First-principles data

r²SCAN predicts that LaZnO (R-3m, #166) has a ρ_calc of 6.00 g/cc, an energy above the convex hull of competing phases of 124 meV atom⁻¹, a cohesive energy per atom of 4.84 eV/atom and a Fermi-level density of states of 0.30 per eV per atom.